DFT results

Cs3RbBr4F4 (Amm2); LAK (remark: doubtful: it includes the strain energy of another functional's geometry); enthalpy of mixing ΔH_mix from the I4/mmm end members RbBrF and CsBrF 7.123 meV per atom
Y7Co2Te2 (Imm2); HSE06; density of states within about 0.4 eV of the Fermi energy 0.633 states/eV per atom
RuCo2GeSi2 (P4mm); PET-OMat-S (machine-learned potential) (remark: without LO-TO splitting); ω_max(Γ) 368 cm^-1
CaNiSiGe2 (I4mm); vdW-DF-cx; density of states within about 0.2 eV of the Fermi energy 0.326 states/eV per atom
Ga4Al3N7 (R3m), C substitutional on N (CN) (site 7 of 7), 4.76% C; r2SCAN; lattice parameter a 3.145 Å; unit cell dimension c 54.20 Å; average nearest-neighbor distance at the 4-coordinate dopant site 1.952 Å; relative change in mean atomic volume 0.525 %
Sc3AuO (I4/mcm); r2SCAN; density of states within about 0.4 eV of the Fermi energy 0.372 states/eV per atom
Pb3Hf2SnO9 (P3m1), P substitutional on O (PO) (site 2 of 3), 1 in 18; TASK (remark: doubtful: the moment doesn't fit the electron count, so bands are partly filled on this k-mesh); net spin magnetisation per cell 0.521 μ_B; maximum spin magnetic moment on a single atom 0.165 μ_B
RbCu4Se3 (P4/mmm), Cd substitutional on Cu (CdCu), 1 in 16; r2SCAN+SOC (remark: doubtful: it includes the strain energy of another functional's geometry); energy of substitution -0.42 eV